First-principles data

At the PBEsol+DMFT level, the (010) surface of Ni3Sn2Sb2 (Cm) (4.0 Å film) shows a largest lasting moment of a d shell in the paramagnet of 0.064 μB, a largest instantaneous moment of a d shell of 0.971 μB and a mass enhancement of the quasiparticles of 1.241.